DFT results

Calculations on an O atom (of a hydroxyl; neighbours Ga at 1.95 Å (which has 4 O), Zn at 2.07 Å (5 O), Zn at 2.36 Å (5 O); H at 0.968 Å; 0.97 Å from the defect) at interstitial H (charge +1; as a hydroxyl; nearest metals Ga at 2.3 Å, Zn at 2.6 Å, Zn at 2.9 Å, Zn at 3.6 Å and Zn at 3.6 Å) in low-density non-crystalline InGaZnO4 (mass density 5.53 g/cm³) with LAK on r²SCAN geometries (remark: such values missed their lab check; a learned potential made the glass; includes a lasting rearrangement of the glass) yield a quadrupole coupling C_Q of ¹⁷O of -6.68 MHz and a field-gradient asymmetry η of 0.36.